Computed values

adsorbed layer of Si atoms on Rh(100) (periodic surface cell of 1.16 square nanometres) was studied in RPBE//rev-vdW-DF2 (remark: at best metastable in rev-vdW-DF2), where its mean formation energy per adsorbate (16.3 per nm², against SiH4(g) and H2(g)) equals -0.85 eV.
Within optB88-vdW//rev-vdW-DF2, a CH3C overlayer on the Al/Cu-terminated η2-CuAl(001) surface, indexed with b < c < a (periodic surface cell of 1.23 square nanometres) (remark: not checked against measurements; the surface itself rearranges; at best metastable in rev-vdW-DF2) is found to have a mean formation energy per adsorbate (9.7 per nm², against CH4(g) and H2(g)) of 2.75 eV.
an adlayer of CH on Al-terminated D023-ZrAl3(110) (1.47 nm² cell) was studied in r2SCAN+rVV10//rev-vdW-DF2 (remark: not checked against measurements), where its mean formation energy per adsorbate (0.7 per nm², against CH4(g) and H2(g)) equals 1.07 eV, its mean formation energy per adsorbate (4.1 per nm², against CH4(g) and H2(g)) equals 1.41 eV, its mean formation energy per adsorbate (6.1 per nm², against CH4(g) and H2(g)) equals 1.48 eV and its mean formation energy per adsorbate (8.2 per nm², against CH4(g) and H2(g)) equals 1.54 eV.